TiMn4Mo [F-43m] | PBEsol | shear modulus (VRH average): 86.59 GPa | polycrystalline Young's modulus (Hill): 234.7 GPa | C11: 346.3 GPa | C12: 231.7 GPa | C44: 114.2 GPa | isotropic Poisson ratio (VRH): 0.355
BaRh3Ge2 [P6/mmm] | RPA@r2SCAN | enthalpy of formation: -0.68 eV atom⁻¹
GdCuF6 [R-3m], at the lattice parameters of LaCuF6 | r²SCAN | calculated band gap: 1.33 eV
PdAg [Pmmn] | LDA (remark: doubtful: the average over energy may be far from the value at the Fermi level itself, and can even change the other way) | density of states N(E) averaged over approximately EF ± 0.2 eV: 0.650 states/eV per atom
Ag2HgSnS2Se2 [P1] | r²SCAN | volume: 26.3 Å³ per atom
LaPd5 [F-43m] | vdW-DF-cx | enthalpy of formation: -0.49 eV atom⁻¹
Cs2Cu2Cd2Se3S [Cm], +2.25% uniaxial strain along [100] | HSE06 | cell length a: 14.99 Å | lattice constant b: 6.766 Å | c-axis length: 6.026 Å | ρ_calc: 4.819 g/cm^3 | mean NN distance: 2.589 Å | d_min(Cd–first shell): 2.592 Å
TlGaCl6 [C2] | TM | strong-absorption onset (α = 10 μm⁻¹): 3.143 eV | reflectance at 589 nm: 13.10 % | 589 nm refractive index: 2.135 | extinction coefficient at 589 nm: 0.000 | 193 nm refractive index: 1.948 | extinction coefficient at 193 nm: 0.228
UFe4Al8 [I4/mmm] | r²SCAN (remark: doubtful: the cell isn't fully relaxed) | volume: 14.6 Å³ per atom
W2Ru [I4/mmm] | PBEsol | volume: 15.1 Å³ per atom
In4SiC4 [P6_3mc] | SevenNet-l3i5 (machine-learned potential) (remark: without LO-TO splitting) | maximum zone-center phonon frequency (no LO-TO splitting): 736 cm^-1
CdZnTe2 [Pna2_1], uniaxial strain ε = -2.4% along [001] | LDA | calculated band gap: 0.78 eV